First-principles data

transition-state theory on optB88-vdW//r2SCAN+rVV10 gives methanesulfonic acid adsorbed on methylated a-SiO₂ slab modeling SiOCH, bearing 2.8 Si-CH₃ groups and 1.4 OH groups per nm² (1.45 nm² supercell) (remark: not checked against measurements; one patch of a glass that a learned potential made; the slab may have a lower form) an Arrhenius activation energy of molecular desorption at 250 °C of 1.00 eV, a base-10 logarithm of the rate constant for desorption of the intact molecule in s⁻¹ at 150 °C of 5.8, a base-10 logarithm of the rate constant for desorption of the intact molecule in s⁻¹ at 250 °C of 8.1, a base-10 logarithm of the rate constant for desorption of the intact molecule in s⁻¹ at 350 °C of 9.6 and a base-10 logarithm of the rate constant for desorption of the intact molecule in s⁻¹ at 450 °C of 10.7.